Task: estimate the DFT (r2SCAN) result for Al2AgFe in Pmmn.
Answer: magnetic moment per atom 0.0 μB/atom